Computed values

- Ga3PAs2 (space group I4/mmm), on the lattice of In3PAs2: DFT (LDA) N(E) within ~0.2 eV of E$_{F}$ 0.642 states/eV per atom